According to r²SCAN, Ba2CuReO6 [R3m] has a total magnetic moment per atom of 0.00 μB per atom.
According to r²SCAN, K3VO4 [I-42m] has a ΔH_f of -2.31 eV/atom.
At the r²SCAN level, Ni7Rh4H4 [I4/mmm] (remark: the magnetic order is undecided) shows a total magnetic moment per atom of 0.24 μB per atom.
At the PBE level, Ba3B2N4 [C2/m] shows a calculated bandgap of 1.75 eV.
At the PBE level, CsScF4 [P4/mmm] shows a ΔH_f of -3.61 eV/atom.
According to r²SCAN+rVV10, Na3Ni10O20 [Pmma] has a cell volume per atom of 11.4 Å³ per atom.
According to r²SCAN+rVV10, Mg5O3(TeO3)2 [R32] has a cell volume per atom of 13.1 Å³ per atom.
According to r²SCAN, Y4Pd3 [I-43d] has a total magnetic moment per atom of 0.00 μB per atom.